Crystal	Case	Theory	Remark	C_Q (e²qQ/h) of ¹⁷O [MHz]
InGaZnO$_{4}$ (amorphous, low density, 5.53 g/cm³)	O atom (bonded to 1 In, 2 Ga and 1 Zn; to 1 In, 1 Ga and 1 Zn without the defect; 2.29 Å from the defect) at interstitial H (charge -1; as a hydroxyl; nearest metals Ga at 2.4 Å, Zn at 2.5 Å, Ga at 2.7 Å, In at 2.9 Å and Zn at 3.0 Å)	HSE06 on r²SCAN geometries	such values missed their lab check; a learned potential made the glass; metals trap two of the electrons, and in HSE06 such forms are almost never as stable as charge +1; includes a lasting rearrangement of the glass	-4.43